First-principles data

Crystal  Case  Functional  Remark  Result
isolated neutral P–Re diatomic system  lowest-lying state found, measured from the free-atom dissociation limit  scalar-relativistic PBE0  not checked against measurements  two-body interaction energy at 0.6 Å separation 862.6 eV; two-body interaction energy at 0.7 Å separation 509.7 eV; two-body interaction energy at 0.8 Å separation 313.5 eV
isolated neutral P–Co diatomic system  lowest-lying state found, measured from the free-atom dissociation limit  scalar-relativistic LDA  not checked against measurements  two-body interaction energy at 0.2 Å separation 7721.2 eV; two-body interaction energy at 0.25 Å separation 4888.3 eV; two-body interaction energy at 0.3 Å separation 3188.8 eV; two-body interaction energy at 0.35 Å separation 2161.4 eV; two-body interaction energy at 0.4 Å separation 1504.3 eV; two-body interaction energy at 0.45 Å separation 1075.3 eV
isolated neutral Mn–La diatomic system  lowest-lying state found, measured from the free-atom dissociation limit  scalar-relativistic r2SCAN  not checked against measurements  two-body interaction energy at 0.7 Å separation 646.6 eV; two-body interaction energy at 0.8 Å separation 386.9 eV; two-body interaction energy at 0.9 Å separation 229.2 eV
an isolated pair of neutral Al and Te atoms  lowest electronic state found, relative to the separate atoms  scalar-relativistic MP2  not checked against measurements  two-body interaction energy at 0.2 Å separation 11794.1 eV; two-body interaction energy at 0.25 Å separation 7279.4 eV; two-body interaction energy at 0.3 Å separation 4853.4 eV; two-body interaction energy at 0.35 Å separation 3377.0 eV; two-body interaction energy at 0.4 Å separation 2384.9 eV; two-body interaction energy at 0.45 Å separation 1724.8 eV
isolated neutral S–Mn diatomic system  lowest-lying state found, measured from the free-atom dissociation limit  scalar-relativistic MP2  not checked against measurements  two-body interaction energy at 0.2 Å separation 7684.3 eV; two-body interaction energy at 0.25 Å separation 4898.6 eV; two-body interaction energy at 0.3 Å separation 3205.9 eV; two-body interaction energy at 0.35 Å separation 2179.6 eV; two-body interaction energy at 0.4 Å separation 1531.4 eV; two-body interaction energy at 0.45 Å separation 1103.1 eV
isolated neutral Y–W diatomic system  lowest-lying state found, measured from the free-atom dissociation limit  scalar-relativistic ωB97M-V  not checked against measurements  two-body interaction energy at 0.35 Å separation 9739.3 eV; two-body interaction energy at 0.4 Å separation 6687.3 eV; two-body interaction energy at 0.45 Å separation 4704.5 eV; two-body interaction energy at 0.5 Å separation 3332.3 eV; two-body interaction energy at 0.6 Å separation 1747.2 eV; two-body interaction energy at 0.7 Å separation 994.1 eV
an isolated pair of neutral Ne and I atoms  lowest electronic state found, relative to the separate atoms  scalar-relativistic Hartree-Fock  not checked against measurements  two-body interaction energy at 3 Å separation 0.096 eV
an isolated pair of neutral Ca and Pd atoms  lowest electronic state found, relative to the separate atoms  scalar-relativistic Hartree-Fock  not checked against measurements  two-body interaction energy at 0.6 Å separation 935.1 eV; two-body interaction energy at 0.7 Å separation 542.5 eV; two-body interaction energy at 0.8 Å separation 315.2 eV; two-body interaction energy at 0.9 Å separation 189.7 eV; two-body interaction energy at 1 Å separation 118.4 eV; two-body interaction energy at 1.1 Å separation 75.75 eV